First-principles data

## tetragonal ordered AlAs0.2Sb0.8 (I-4m2)
DFT-PBEsol results
transverse acoustic velocity vT in polycrystalline form: 2.706 km s⁻¹
Debye temperature ΘD from the average sound velocity: 295.9 K

## cubic CaSn3Se4 (Pm-3m)
PET-OMAD-S (machine-learned potential) results
transverse acoustic velocity vT in polycrystalline form: 2.061 km s⁻¹
Debye temperature ΘD from the average sound velocity: 231.0 K

## monoclinic Mg2TaN3 (C2/c)
DFT-PBEsol results
transverse acoustic velocity vT in polycrystalline form: 3.445 km s⁻¹
Debye temperature ΘD from the average sound velocity: 497.3 K

## Ca2Y2AgAuSe2Te4 (Amm2)
DFT-PBEsol results
transverse acoustic velocity vT in polycrystalline form: 1.940 km s⁻¹
Debye temperature ΘD from the average sound velocity: 217.0 K

## monoclinic Cd2Sb2O7 (cadmium pyroantimonate) (C2/m)
DFT-HSE06 results
transverse acoustic velocity vT in polycrystalline form: 2.170 km s⁻¹
Debye temperature ΘD from the average sound velocity: 290.4 K

## tetragonal Mn4Pd4Ge (I4/mmm)
DFT-PBEsol results
remark: not the ground state
transverse acoustic velocity vT in polycrystalline form: 2.269 km s⁻¹
Debye temperature ΘD from the average sound velocity: 314.5 K

## tetragonal MnCo3Ga4 (P4/mmm)
DFT-PBEsol results
transverse acoustic velocity vT in polycrystalline form: 2.974 km s⁻¹
Debye temperature ΘD from the average sound velocity: 435.1 K

## monoclinic ordered Sc0.375In0.375Al0.125Ga0.125N (P2/m)
DFT-PBEsol results
transverse acoustic velocity vT in polycrystalline form: 4.196 km s⁻¹
Debye temperature ΘD from the average sound velocity: 621.9 K

## tetragonal TiCu3Al2 (P4/mmm)
DFT-r2SCAN results
transverse acoustic velocity vT in polycrystalline form: 3.440 km s⁻¹
Debye temperature ΘD from the average sound velocity: 481.2 K

## monoclinic Ag2ZnSnS4 (AZTS) (Pc)
DFT-PBEsol results
transverse acoustic velocity vT in polycrystalline form: 1.957 km s⁻¹
Debye temperature ΘD from the average sound velocity: 233.4 K

## monoclinic Pt8PdAu3 (C2/m)
MACE-MPA-0 (machine-learned potential) results
transverse acoustic velocity vT in polycrystalline form: 1.534 km s⁻¹
Debye temperature ΘD from the average sound velocity: 204.0 K

## Sc2InAuO6 (P-1)
MACE-MPA-0 (machine-learned potential) results
transverse acoustic velocity vT in polycrystalline form: 2.813 km s⁻¹
Debye temperature ΘD from the average sound velocity: 407.2 K

## orthorhombic FeRu3Ga12 (Amm2)
PET-OMat-S+D3(BJ) (machine-learned potential) results
transverse acoustic velocity vT in polycrystalline form: 2.966 km s⁻¹
Debye temperature ΘD from the average sound velocity: 381.1 K

## Sc3Ti3Ru2Al4 (I4/mmm)
SevenNet-0 (machine-learned potential) results
transverse acoustic velocity vT in polycrystalline form: 2.222 km s⁻¹
Debye temperature ΘD from the average sound velocity: 290.5 K

## triclinic ZnGa2STeSe2 (P1)
PET-OMat-S (machine-learned potential) results
transverse acoustic velocity vT in polycrystalline form: 2.203 km s⁻¹
Debye temperature ΘD from the average sound velocity: 245.6 K

## In3Al2P5 (R3m)
DFT-PBEsol results
transverse acoustic velocity vT in polycrystalline form: 3.044 km s⁻¹
Debye temperature ΘD from the average sound velocity: 353.7 K

## monoclinic ordered CaCu2Se0.5S1.5 (Cm)
PET-MAD-S 1.6 (machine-learned potential) results
transverse acoustic velocity vT in polycrystalline form: 2.609 km s⁻¹
Debye temperature ΘD from the average sound velocity: 333.1 K

## triclinic GaPOSe2S (P1)
MACE-MPA-0 (machine-learned potential) results
transverse acoustic velocity vT in polycrystalline form: 1.986 km s⁻¹
Debye temperature ΘD from the average sound velocity: 226.2 K

## tetragonal CuAgCdSnS4 (I-4)
vdW-DF-cx results
transverse acoustic velocity vT in polycrystalline form: 1.807 km s⁻¹
Debye temperature ΘD from the average sound velocity: 215.0 K

## orthorhombic LaNdRh4Pt6 (Immm)
PET-OMat-S (machine-learned potential) results
transverse acoustic velocity vT in polycrystalline form: 2.384 km s⁻¹
Debye temperature ΘD from the average sound velocity: 300.9 K

## tetragonal ordered AlP0.6As0.4 (I-4m2)
DFT-PBEsol results
transverse acoustic velocity vT in polycrystalline form: 3.840 km s⁻¹
Debye temperature ΘD from the average sound velocity: 458.3 K

## orthorhombic Ba2MgP2 (Cmc2_1)
DFT-PBEsol results
transverse acoustic velocity vT in polycrystalline form: 2.462 km s⁻¹
Debye temperature ΘD from the average sound velocity: 263.6 K

## trigonal FeCo4Mn (P3m1)
DFT-PBEsol results
transverse acoustic velocity vT in polycrystalline form: 3.546 km s⁻¹
Debye temperature ΘD from the average sound velocity: 540.6 K

## orthorhombic ordered Ta1.5Nb2.5Au (Amm2)
PET-OMat-S (machine-learned potential) results
transverse acoustic velocity vT in polycrystalline form: 1.704 km s⁻¹
Debye temperature ΘD from the average sound velocity: 218.7 K